Formula  Space group  Case  Functional  Remark  Result
orthorhombic Sc₆HfZr  Pmm2  -  r2SCAN  -  volume 24.1 Å^3/atom
InGaAl5P7  R3m  -  PET-OMat-S (machine-learned potential)  -  bulk modulus B0 78 GPa
cubic xenon (Xe)  Fm3̄m  -  LDA  -  volume 49.3 Å^3/atom
monoclinic CaLa₂Ni₄Ga₂  C2/m  applied [001]–[010] shear of +1.5%  r2SCAN  -  DOS within ~0.2 eV of EF 0.595 states/eV per atom; strain energy Es 0.540 meV atom⁻¹; σ_shear 0.591 GPa
trigonal Ti₃ZrBi₂P₂  P3̄m1  P3m1 ordering, 4% unlike pairs  WC  doubtful: a label or description may not fit the structure that was computed  DOS within ~0.4 eV of EF 0.528 states/eV per atom
orthorhombic Zr₆FeCd₅  Immm  -  LDA  -  calculated electronic band gap 0.00 eV
rhombohedral Ru₃Cu₂  R3̄m  -  SevenNet-l3i5 (machine-learned potential)  -  bulk modulus B0 204 GPa
monoclinic cadmium carbodiimide (CdCN₂)  P2₁/c  keeping the HgCN₂ lattice  rev-vdW-DF2  -  average distance from each atom to its closest neighbor 1.472 Å; average of the 2 shortest interatomic distances from the Cd site 2.212 Å